Computed values

HSE06 hybrid DFT run on AgB4O6F in C2 finished: computed VBM–CBM gap = 5.51 eV
HSE06 hybrid DFT run on Mg30ZnTiO32 in P4/mmm finished: computed VBM–CBM gap = 1.83 eV